Calculated properties

formula; symmetry; system; functional; result
YbMgGe; Pnma; (100) surface, 3.6 Å film; GGA-PBEsol; ionization potential (IP) 2.57 eV
ZrO2; C2/m; (001) surface, 13.0 Å film; DFT-LDA; ionization potential (IP) 8.38 eV
orthorhombic TiCoAl(001); Cmcm, No. 63; 10.0-Å-thick slab; DFT-LDA; workfunction 3.90 eV
In5AlP4As2; Pm; neutral As-on-P antisite (site 3 of 4), 24-atom cell, from the pure elements; GGA-PBEsol; ΔEf 0.09 eV
tetragonal CoPtNi2; I4/mmm, No. 139; copper dopant on a cobalt site (Cu_Co), 1-in-8 replacement; r2SCAN+rVV10; "N(E) within ~0.4 eV of EF 0.977 states/eV per atom; DOS spin polarization near EF -70.93 %; total magnetic moment per cell 30.05 μB; maximum spin magnetic moment on a single atom 2.095 μB"
tetragonal indium orthophosphate; I-4, No. 82; -; BEEF-vdW; effective mass of electrons 0.59 m0
TaV5W4; P4/mmm; (101) surface, 9.0 Å film; EV93; workfunction 3.45 eV
HP2-SiS2; P21/c; -; HSE; "theoretical largest energy gap near the Fermi level 3.923 eV; theoretical E_LUMO − E_HOMO 3.923 eV"
orthorhombic SrSnS2; Pmc21, No. 26; oxygen dopant on a sulfur site (O_S) (next to 4 Sn and 2 Sr), 1-in-16 replacement; GGA-PBEsol; "lattice constant a 4.116 Å; lattice parameter b 4.192 Å; unit cell dimension c 11.69 Å; ⟨dNN⟩ (dopant site, 6-fold coordination) 2.813 Å; relative change in mean atomic volume -1.629 %"
orthorhombic Si15C; Cmm2, No. 35; -; r²SCAN; "lattice constant a 7.501 Å; lattice parameter b 14.96 Å; unit cell dimension c 5.294 Å"
orthorhombic Ca2HfThBr12; Pmm2, No. 25; -; SevenNet-0+D3(BJ) (machine-learned potential); formation enthalpy -1.94 eV atom⁻¹
rhombohedral Ta2RuNiSi2; R3m, No. 160; -; DD-RSH-CAM; "theoretical largest energy gap near the Fermi level 1.032 eV; theoretical E_LUMO − E_HOMO 1.032 eV"
Rb2CaMgSb2; P-4m2; neutral Rb-on-Ca antisite, 24-atom cell; r2SCAN+D4; "total magnetic moment per cell 1 μB; maximum spin magnetic moment on a single atom 0.150 μB"
monoclinic RuSnSe; P21/c, No. 14; -; GGA-PBEsol; compression modulus 116 GPa
LuVO3; Pnma; (001) surface, 5.1 Å film; r²SCAN; ionization potential (IP) 3.88 eV
tetragonal CaNbGe; I4/mmm, No. 139; -; r²SCAN; V/N 21.9 Å³/atom